Computed values

[r²SCAN+SOC] HfMo₂₃Ge₈ (space group I4̄m2): density of states within about 0.4 eV of the Fermi energy = 0.472 states/eV per atom
[GFN1-xTB (tight binding)] anti-CdI2-type dititanium oxide: density of states within about 0.4 eV of the Fermi energy = 2.713 states/eV per atom